Calculated properties

monoclinic C5H5ClCuN2O3 (C2/c) by r2SCAN+rVV10 -> formation energy from the elements -0.46 eV/atom